LaSn (#63), (001) surface, 11.0 Å film | DFT-PBEsol | DOS near E_F (about ±0.2 eV) 0.908 states/eV per atom
NbRu2RhAl2 (#99) | DFT-HSE06 | DOS near E_F (about ±0.2 eV) 0.339 states/eV per atom
SrTl (Pm-3m), (110) surface, 17.0 Å film | r2SCAN+D3(BJ) | DOS near E_F (about ±0.2 eV) 0.641 states/eV per atom
Rh2Ni3 (#166) | DFT-r2SCAN | DOS near E_F (about ±0.2 eV) 0.971 states/eV per atom | spin polarization near the Fermi level -58.06 % | largest local magnetic moment (spin contribution) 0.975 μ_B
RhCoNiAl3 (#99), (110) surface, 4.1 Å film | DFT-r2SCAN | DOS near E_F (about ±0.2 eV) 0.506 states/eV per atom | spin polarization near the Fermi level -13.47 % | largest local magnetic moment (spin contribution) 1.242 μ_B
ZrAg2In (#225) | r2SCAN+SOC | DOS near E_F (about ±0.2 eV) 0.361 states/eV per atom | avg. Fermi velocity v_F 6.690 10⁵ m/s
Mg3Au2Zn4 (#12), (010) surface, 4.3 Å film | DFT-PBEsol | DOS near E_F (about ±0.2 eV) 0.484 states/eV per atom
AuBiAs (#198), (001) surface, 13.1 Å film | BEEF-vdW | DOS near E_F (about ±0.2 eV) 0.402 states/eV per atom
Y2Zn2Al (#127), (100) surface, 13.8 Å film | r2SCAN+rVV10 | DOS near E_F (about ±0.2 eV) 0.850 states/eV per atom
BaLa2Zn3 (P4/mmm) | DFT-HSE06 | DOS near E_F (about ±0.2 eV) 0.610 states/eV per atom
YZn4Ga2 (#65), (110) surface, 11.6 Å film | DFT-r2SCAN | DOS near E_F (about ±0.2 eV) 0.333 states/eV per atom
CsCl-type ScZn, (110) surface, 9.3 Å film | DFT (LDA) | DOS near E_F (about ±0.2 eV) 1.297 states/eV per atom